Calculations on Pb3S2Se (space group Cmcm) with r2SCAN+rVV10 yield a volume of 27.2 Å³/atom.

With PBEsol+DMFT, we obtain for Nb2PbC (space group P63/mmc) a computed band gap of 0.00 eV.